We ran DFT-HSE06 on Na₆MgSn₂(010) surface (C2/m, #12) (10.9 Å thick film) (remark: doubtful: it includes the strain energy of another functional's geometry) and found that its specific surface energy is 0.4 J/m^2.
When Fr₂Ni₃S₄(110) surface (Fmmm, #69) (7.6 Å thick film) is calculated with r²SCAN+rVV10 (remark: doubtful: it includes the strain energy of another functional's geometry), the specific surface energy is 0.9 J/m^2.
We ran vdW-DF on the (100) surface of SrNiAs2 (Cmcm) (8.7 Å film) (remark: doubtful: it includes the strain energy of another functional's geometry) and found that its specific surface energy is 0.9 J/m^2.
When low-temperature orthorhombic NaCN(001) surface (Pmmn, #59) (14.6 Å thick film) is calculated with DFT-r2SCAN, the specific surface energy is 0.5 J/m^2.
We ran DFT-HSE06 on Pt₄Pd₃(010) surface (Immm, #71) (3.9 Å thick film) (remark: doubtful: it includes the strain energy of another functional's geometry) and found that its specific surface energy is 1.8 J/m^2.
We ran DFT-PBEsol on RbPbTlBr₆(11-20) surface (P312, #149) (11.3 Å thick film) and found that its specific surface energy is 0.1 J/m^2.
We ran DFT-HSE06 on CrIr(101) surface (P4/mmm, #123) (4.3 Å thick film) (remark: doubtful: it includes the strain energy of another functional's geometry) and found that its specific surface energy is 2.6 J/m^2.
We ran DFT-PBEsol on GaAlN₂(010) surface (Pna2₁, #33) (9.4 Å thick film) and found that its specific surface energy is 2.1 J/m^2.
When the (001) surface of NbNiAs (Pnma) (7.2 Å film) is calculated with DFT-HSE06 (remark: doubtful: it includes the strain energy of another functional's geometry), the specific surface energy is 2.0 J/m^2.
When Sc₃PdGe₃(100) surface (C2/m, #12) (9.5 Å thick film) is calculated with HISS (remark: doubtful: it includes the strain energy of another functional's geometry), the specific surface energy is 1.6 J/m^2.
When the (100) surface of Cu2SiS3 (Cmc21) (5.4 Å film) is calculated with DFT-r2SCAN, the specific surface energy is 0.3 J/m^2.
We ran DFT-PBEsol on the (11-20) surface of SrAl2 (P6/mmm) (13.9 Å film) (remark: doubtful: the reference from which the result counts may be unsound) and found that its specific surface energy is 1.1 J/m^2.
When the (100) surface of TlSbO4 (Cmmm) (10.3 Å film) is calculated with DFT-r2SCAN, the specific surface energy is 1.9 J/m^2.
When chalcopyrite ZnSnN₂(110) surface (I-42d, #122) (10.0 Å thick film) is calculated with DFT-PBEsol, the specific surface energy is 1.6 J/m^2.
We ran DFT-PBEsol on GaAl₄N₅(100) surface (I-4, #82) (3.5 Å thick film) and found that its specific surface energy is 3.5 J/m^2.
When BaGa₃(10-11) surface (P6₃/mmc, #194) (3.6 Å thick film) is calculated with r²SCAN+D3(BJ) (remark: doubtful: it includes the strain energy of another functional's geometry), the specific surface energy is 0.6 J/m^2.
We ran DFT-r2SCAN on Zr₂InAl(100) surface (I-4m2, #119) (6.2 Å thick film) and found that its specific surface energy is 1.7 J/m^2.
We ran DFT-r2SCAN on CoPTe(110) surface (P2₁/c, #14) (12.2 Å thick film) (remark: doubtful: it includes the strain energy of another functional's geometry) and found that its specific surface energy is 1.2 J/m^2.
We ran DFT-PBEsol on K₂Li₂ThS₄(010) surface (C2/m, #12) (8.2 Å thick film) and found that its specific surface energy is 0.8 J/m^2.
When Cd₃HgS₃Se(010) surface (Cm, #8) (10.4 Å thick film) is calculated with DFT-r2SCAN, the specific surface energy is 0.3 J/m^2.
When the (010) surface of YbNiC2 (Amm2) (4.5 Å film) is calculated with mBEEF (remark: doubtful: it includes the strain energy of another functional's geometry), the specific surface energy is 1.9 J/m^2.
We ran EAM (force field) on Ti₃Co₂Cu(11-20) surface (P-3m1, #164) (8.4 Å thick film) and found that its specific surface energy is 1.7 J/m^2.
We ran r²SCAN+SOC on ZrAgAl(100) surface (I4mm, #107) (10.6 Å thick film) and found that its specific surface energy is 1.8 J/m^2.
When the (11-20) surface of CoPd (P-6m2) (4.0 Å film) is calculated with DFT-r2SCAN, the specific surface energy is 1.9 J/m^2.
We ran DFT-PBEsol on BaAu₂GeTe₄(010) surface (I222, #23) (15.9 Å thick film) and found that its specific surface energy is 0.2 J/m^2.
When SrAu₃Sn₂(001) surface (C2/m, #12) (13.2 Å thick film) is calculated with PET-MAD-S 1.6 (machine-learned potential), the specific surface energy is 0.6 J/m^2.
We ran MEAM (force field) on TiNi₂Al₅(100) surface (I4/mmm, #139) (7.8 Å thick film) and found that its specific surface energy is 1.5 J/m^2.
When the (11-20) surface of Sr2Ag2PBi (P3m1) (4.6 Å film) is calculated with DFT-HSE06 (remark: doubtful: it includes the strain energy of another functional's geometry), the specific surface energy is 0.5 J/m^2.
We ran SevenNet-l3i5 (machine-learned potential) on UCoAl(10-10) surface (P-62m, #189) (16.7 Å thick film) and found that its specific surface energy is 1.5 J/m^2.
When MgCdTe₂(010) surface (C2/m, #12) (8.4 Å thick film) is calculated with MS-B86bl (remark: doubtful: it includes the strain energy of another functional's geometry), the specific surface energy is 0.3 J/m^2.
We ran rev-vdW-DF2 on Ti₅NbAl₆(001) surface (Immm, #71) (11.9 Å thick film) (remark: doubtful: it includes the strain energy of another functional's geometry) and found that its specific surface energy is 1.8 J/m^2.
When AuAsTe(010) surface (Cm, #8) (4.0 Å thick film) is calculated with DFT-HSE06 (remark: doubtful: it includes the strain energy of another functional's geometry), the specific surface energy is 0.2 J/m^2.